Simulation summary

We ran PBE on Pd12Sn3Sb (Pmm2) and found that its density of states within about 0.4 eV of the Fermi level is 0.464 states/eV per atom.